DFT results

compound  symmetry  theory  theoretical VBM–CBM gap [eV]
Co7AgNi2  P3m1  r2SCAN  0.00